Compound & Symmetry & Method & Remark & Result \\
\hline
ThNi₂(0001) [P6/mmm] on a SrMg₂N₂(0001) [P3̄m1] substrate & - & r2SCAN+rVV10 with HSE06 band edges & this method failed a lab check: a barrier's change between two metals on one substrate & n-type Schottky barrier height 1.30 eV; p-type Schottky barrier height 1.64 eV \\
PdCoO₂(0001) [R3̄m] on a MgCu₂(111) [Fd3̄m] substrate & - & r2SCAN+rVV10 & - & interfacial work of separation 4.55 J/m²; smallest cross-interface atomic separation 2.50 Å; work function of PdCoO₂ minus that of MgCu₂ -0.0434 eV \\
Cmcm NbB(010) on Pbam Ca2SnO4(010), fit 4 & - & r2SCAN+rVV10 with HSE06 band edges & this method failed a lab check: a barrier's change between two metals on one substrate & n-type Schottky barrier height 0.402 eV; p-type Schottky barrier height 4.07 eV \\
Cu/ZrO₂ & - & r2SCAN meta-GGA & a learned potential made the glass; this method failed a lab check: effective work function on HfO₂ & effective gate work function φm,eff 4.07 eV \\
CsCu₂Sc₃Se₆ & No. 12 & r2SCAN meta-GGA & - & formation enthalpy -1.51 eV per atom \\
Al(100) [Fm3̄m] on a TaON(111̄) [P2₁/c] substrate & - & r2SCAN+rVV10 & - & smallest cross-interface atomic separation 1.76 Å; interface dipole potential -0.154 eV \\
Sc₅MoN₆ & No. 12 & r2SCAN meta-GGA & - & maximum on-site magnetic moment 1.16 μB; magnetisation μ0M 0.00 T; absolute value of the spin polarization at EF 0.00 %; FM stabilisation energy against the most favourable competing order -69 meV per magnetic atom \\
PtSSe on MgAl2Se4 & - & r2SCAN+rVV10 with HSE06 band edges & this method failed a lab check: barrier for holes & valence band lineup (MgAl₂Se₄ measured from PtSSe) 0.610 eV \\
Rh₂P(111) [Fm3̄m] on a Sc₂O₂S(0001) [P6₃/mmc] substrate & - & r2SCAN+rVV10 with HSE06 band edges & this method failed a lab check: a barrier's change between two metals on one substrate & n-type Schottky barrier height 1.70 eV; p-type Schottky barrier height 1.54 eV \\
W(110) on a baddeleyite-structured HfO₂(111) substrate & - & r2SCAN+rVV10 with HSE06 band edges & - & n-type Schottky barrier height 1.82 eV \\
IrGe₄(101̄1) [P3₁21] on an AlInAs₂(100) [P4̄m2] [zincblende (110)] substrate & - & r2SCAN+rVV10 & this method failed a lab check: work of separation & interfacial work of separation 1.13 J/m² \\
F-43m SiGe(110) on R-3m Ba3As2O8(01-12) & - & r2SCAN+rVV10 & - & interfacial work of separation 1.43 J/m²; smallest cross-interface atomic separation 1.59 Å; interface dipole potential 1.14 eV \\
ML SnS/Pt₃Sn(111) interface & - & r2SCAN+rVV10 & the sheet didn't stay whole & ideal work of separation (unrelaxed) 1.85 J/m²; out-of-plane spacing between the 2D layer and the electrode 2.46 Å; contact work function 5.21 eV; vacuum-level shift ΔE_vac upon sheet adsorption -0.978 eV \\
Ag(100) [Fm3̄m] on a Li₃NbO₄(100) [I4̄3m] substrate & - & r2SCAN+rVV10 with HSE06 band edges & this method failed a lab check: a barrier's change between two metals on one substrate & n-type Schottky barrier height 1.34 eV; p-type Schottky barrier height 4.14 eV \\
Ag(111) on a BaO(001) substrate & - & r2SCAN+rVV10 & this method failed a lab check: a work of adhesion's change between two substrates & interfacial work of separation 0.650 J/m²; Wad (capped at 2γ_metal) 0.646 J/m²; contact angle θ 119 ° \\
MoS2 on BiBrTe & - & HSE06 with r2SCAN's spin-orbit shift & - & theoretical band gap of BiBrTe 1.41 eV; theoretical band gap of MoS₂ 2.07 eV \\